{"compound": "polar orthorhombic (Pca21) HfO2 with Y on 6.25% of the cation sites and compensating vacancies on 1.56% of the O sites", "system": "clamped to the polar phase's (001) plane at -1% biaxial strain, in its own lowest orientation, one quasi-random Hf30Y2O63 cell", "method": "r2SCAN+rVV10", "remark": "not checked against measurements", "shortest edge of the pseudocubic cell [Å]": 4.984, "middle edge of the pseudocubic cell [Å]": 5.106, "longest edge of the pseudocubic cell [Å]": 5.192}
{"compound": "Gd-doped antipolar orthorhombic Pbca Hf0.5Zr0.5O2 with 12.5% Gd on the cation sites and 3.12% charge-compensating O vacancies on the O sites", "system": "epitaxially strained to the (111) plane of the polar phase at -2% biaxial strain, in its own lowest-energy orientation, single Hf14Zr14Gd4O62 SQS", "method": "r2SCAN+rVV10", "remark": "not checked against measurements", "shortest edge of the pseudocubic cell [Å]": 5.067, "middle edge of the pseudocubic cell [Å]": 5.110, "longest edge of the pseudocubic cell [Å]": 5.201}
{"compound": "polar Pca2₁ phase of HfO2 with 6.25 cat.% Y and 6.25 cat.% Ta", "system": "epitaxially strained to the (001) plane of the polar phase at +2% biaxial strain, in its own lowest-energy orientation, single Hf28Y2Ta2O64 SQS", "method": "r2SCAN+rVV10", "remark": "not checked against measurements", "shortest edge of the pseudocubic cell [Å]": 4.972, "middle edge of the pseudocubic cell [Å]": 5.131, "longest edge of the pseudocubic cell [Å]": 5.343}
{"compound": "antipolar orthorhombic (Pbca) Hf0.5Zr0.5O2 with Ga on 12.5% of the cation sites and compensating vacancies on 3.12% of the O sites", "system": "clamped to the polar phase's (111) plane at -2% biaxial strain, in its own lowest orientation, one quasi-random Hf14Zr14Ga4O62 cell", "method": "r2SCAN+rVV10", "remark": "not checked against measurements", "shortest edge of the pseudocubic cell [Å]": 4.972, "middle edge of the pseudocubic cell [Å]": 5.018, "longest edge of the pseudocubic cell [Å]": 5.188}
{"compound": "Sr-substituted m-phase Hf0.5Zr0.5O2 (P21/c) with a Sr cation fraction of 6.25% and a compensating O-vacancy fraction of 3.12%", "system": "epitaxially strained to the (001) plane of the polar phase at +2% biaxial strain, in its own lowest-energy orientation, single Hf15Zr15Sr2O62 SQS", "method": "DFT (r2SCAN)", "remark": "not checked against measurements", "shortest edge of the pseudocubic cell [Å]": 5.159, "middle edge of the pseudocubic cell [Å]": 5.170, "longest edge of the pseudocubic cell [Å]": 5.396}
{"compound": "Ca-substituted m-phase Hf0.75Zr0.25O2 (P21/c) with a Ca cation fraction of 3.12% and a compensating O-vacancy fraction of 1.56%", "system": "cell and ions relaxed to zero stress, single Hf23Zr8CaO63 SQS cell", "method": "DFT (r2SCAN)", "remark": "not checked against measurements", "shortest edge of the pseudocubic cell [Å]": 5.136, "middle edge of the pseudocubic cell [Å]": 5.196, "longest edge of the pseudocubic cell [Å]": 5.313}
{"compound": "antipolar orthorhombic (Pbca) HfO2 with La on 12.5% of the cation sites and compensating vacancies on 3.12% of the O sites", "system": "clamped to the polar phase's (001) plane at 0% biaxial strain, in its own lowest orientation, one quasi-random Hf28La4O62 cell", "method": "r2SCAN+rVV10", "remark": "not checked against measurements", "shortest edge of the pseudocubic cell [Å]": 5.094, "middle edge of the pseudocubic cell [Å]": 5.134, "longest edge of the pseudocubic cell [Å]": 5.269}
{"compound": "polar orthorhombic ZrO2 (space group 29) with cation-site Lu at 6.25% and compensating O vacancies on 1.56% of the O sublattice", "system": "epitaxially strained to the (001) plane of the polar phase at +2% biaxial strain, in its own lowest-energy orientation, single Zr30Lu2O63 SQS", "method": "DFT (r2SCAN)", "remark": "not checked against measurements", "shortest edge of the pseudocubic cell [Å]": 5.027, "middle edge of the pseudocubic cell [Å]": 5.184, "longest edge of the pseudocubic cell [Å]": 5.395}
{"compound": "Mg,Nb co-doped antipolar orthorhombic Pbca HfO2 with 6.25% Mg and 12.5% Nb on the cation sites", "system": "cell and ions relaxed to zero stress, single Hf26Nb4Mg2O64 SQS cell", "method": "DFT (LDA)", "remark": "not checked against measurements", "shortest edge of the pseudocubic cell [Å]": 4.925, "middle edge of the pseudocubic cell [Å]": 4.985, "longest edge of the pseudocubic cell [Å]": 5.156}
{"compound": "Hf0.75Zr0.25O2 + 6.25 at.% Ti (cation basis), orthorhombic Pbca, antipolar", "system": "cell and ions relaxed to zero stress, single Hf23Zr7Ti2O64 SQS cell", "method": "DFT (r2SCAN)", "remark": "not checked against measurements", "shortest edge of the pseudocubic cell [Å]": 4.996, "middle edge of the pseudocubic cell [Å]": 5.056, "longest edge of the pseudocubic cell [Å]": 5.222}
{"compound": "t-phase Hf0.5Zr0.5O2 (P42/nmc) doped with 6.25% La (cation-site basis) and 3.12% Cl (anion-site basis)", "system": "cell and ions relaxed to zero stress, single Hf15Zr15La2O62Cl2 SQS cell", "method": "r2SCAN+rVV10", "remark": "not checked against measurements; the tetragonal cell is distorted, and is tetragonal only on average", "shortest edge of the pseudocubic cell [Å]": 5.148, "middle edge of the pseudocubic cell [Å]": 5.192, "longest edge of the pseudocubic cell [Å]": 5.238}
{"compound": "non-polar orthorhombic (Pbcn) HfO2 with Ti on 12.5% of the cation sites", "system": "clamped to the polar phase's (001) plane at 0% biaxial strain, in its own lowest orientation, one quasi-random Hf28Ti4O64 cell", "method": "DFT-PBEsol", "remark": "not checked against measurements", "shortest edge of the pseudocubic cell [Å]": 4.977, "middle edge of the pseudocubic cell [Å]": 5.208, "longest edge of the pseudocubic cell [Å]": 5.578}
{"compound": "monoclinic (P21/c) Hf0.5Zr0.5O2 with Al on 6.25% of cation sites and Cl on 3.12% of anion sites", "system": "cell and ions relaxed to zero stress, single Hf15Zr15Al2O62Cl2 SQS cell", "method": "hybrid DFT (HSE06)", "remark": "not checked against measurements", "shortest edge of the pseudocubic cell [Å]": 5.149, "middle edge of the pseudocubic cell [Å]": 5.154, "longest edge of the pseudocubic cell [Å]": 5.370}
{"compound": "HfO2:Al,P (9.38 and 9.38 cat%, respectively) in the monoclinic P21/c phase", "system": "cell and ions relaxed to zero stress, single Hf26Al3P3O64 SQS cell", "method": "hybrid DFT (HSE06)", "remark": "not checked against measurements", "shortest edge of the pseudocubic cell [Å]": 5.060, "middle edge of the pseudocubic cell [Å]": 5.184, "longest edge of the pseudocubic cell [Å]": 5.349}
{"compound": "t-ZrO2:Eu (P42/nmc) with 6.25% Eu on the cation sublattice and 1.56% charge-compensating V_O on the O sublattice", "system": "cell and ions relaxed to zero stress, single Zr30Eu2O63 SQS cell", "method": "hybrid DFT (HSE06)", "remark": "not checked against measurements", "shortest edge of the pseudocubic cell [Å]": 5.098, "middle edge of the pseudocubic cell [Å]": 5.107, "longest edge of the pseudocubic cell [Å]": 5.189}
{"compound": "Mg-substituted m-phase Hf0.75Zr0.25O2 (P21/c) with a Mg cation fraction of 3.12% and a compensating O-vacancy fraction of 1.56%", "system": "cell and ions relaxed to zero stress, single Hf23Zr8MgO63 SQS cell", "method": "DFT-PBEsol", "remark": "not checked against measurements", "shortest edge of the pseudocubic cell [Å]": 5.111, "middle edge of the pseudocubic cell [Å]": 5.172, "longest edge of the pseudocubic cell [Å]": 5.280}
{"compound": "Sr,Nb co-doped antipolar orthorhombic Pbca ZrO2 with 3.12% Sr and 6.25% Nb on the cation sites", "system": "cell and ions relaxed to zero stress, single Zr29Nb2SrO64 SQS cell", "method": "DFT (LDA)", "remark": "not checked against measurements", "shortest edge of the pseudocubic cell [Å]": 4.991, "middle edge of the pseudocubic cell [Å]": 5.038, "longest edge of the pseudocubic cell [Å]": 5.215}
{"compound": "tetragonal (P42/nmc) Hf0.25Zr0.75O2 with Ga on 6.25% of the cation sites and compensating vacancies on 1.56% of the O sites", "system": "stress-free, one quasi-random Zr23Hf7Ga2O63 cell", "method": "DFT (LDA)", "remark": "not checked against measurements", "shortest edge of the pseudocubic cell [Å]": 5.014, "middle edge of the pseudocubic cell [Å]": 5.018, "longest edge of the pseudocubic cell [Å]": 5.098}
{"compound": "co-substituted orthorhombic ZrO2 (space group Pbcn, No. 60) with 3.12% Sc occupancy of the cation sites and 1.56% Cl occupancy of the anion sites", "system": "cell and ions relaxed to zero stress, single Zr31ScO63Cl SQS cell", "method": "DFT-PBEsol", "remark": "not checked against measurements", "shortest edge of the pseudocubic cell [Å]": 4.991, "middle edge of the pseudocubic cell [Å]": 5.216, "longest edge of the pseudocubic cell [Å]": 5.691}
{"compound": "Ba-doped antipolar orthorhombic Pbca Hf0.5Zr0.5O2 with 3.12% Ba on the cation sites and 1.56% charge-compensating O vacancies on the O sites", "system": "epitaxially strained to the (111) plane of the polar phase at -3% biaxial strain, in its own lowest-energy orientation, single Zr16Hf15BaO63 SQS", "method": "DFT (LDA)", "remark": "not checked against measurements", "shortest edge of the pseudocubic cell [Å]": 4.928, "middle edge of the pseudocubic cell [Å]": 5.003, "longest edge of the pseudocubic cell [Å]": 5.152}
{"compound": "Ba-doped antipolar orthorhombic Pbca ZrO2 with 6.25% Ba on the cation sites and 3.12% charge-compensating O vacancies on the O sites", "system": "epitaxially strained to the (001) plane of the polar phase at 0% biaxial strain, in its own lowest-energy orientation, single Zr30Ba2O62 SQS", "method": "r2SCAN+rVV10", "remark": "not checked against measurements", "shortest edge of the pseudocubic cell [Å]": 5.056, "middle edge of the pseudocubic cell [Å]": 5.141, "longest edge of the pseudocubic cell [Å]": 5.315}
{"compound": "monoclinic (P21/c) ZrO2 with Ga on 3.12% of the cation sites and V on 3.12% of the cation sites", "system": "stress-free, one quasi-random Zr30GaVO64 cell", "method": "hybrid DFT (HSE06)", "remark": "not checked against measurements", "shortest edge of the pseudocubic cell [Å]": 5.138, "middle edge of the pseudocubic cell [Å]": 5.153, "longest edge of the pseudocubic cell [Å]": 5.346}
{"compound": "Ba/W co-doped tetragonal Hf0.5Zr0.5O2 (P42/nmc) with 6.25% Ba and 6.25% W on the cation sites", "system": "cell and ions relaxed to zero stress, single Hf14Zr14Ba2W2O64 SQS cell", "method": "DFT-PBEsol", "remark": "not checked against measurements; the tetragonal cell is distorted, and is tetragonal only on average", "shortest edge of the pseudocubic cell [Å]": 5.126, "middle edge of the pseudocubic cell [Å]": 5.149, "longest edge of the pseudocubic cell [Å]": 5.202}
{"compound": "antipolar orthorhombic (Pbca) HfO2 with La on 6.25% of the cation sites and Ta on 6.25% of the cation sites", "system": "clamped to the polar phase's (001) plane at -2% biaxial strain, in its own lowest orientation, one quasi-random Hf28La2Ta2O64 cell", "method": "r2SCAN+rVV10", "remark": "not checked against measurements", "shortest edge of the pseudocubic cell [Å]": 4.957, "middle edge of the pseudocubic cell [Å]": 5.150, "longest edge of the pseudocubic cell [Å]": 5.247}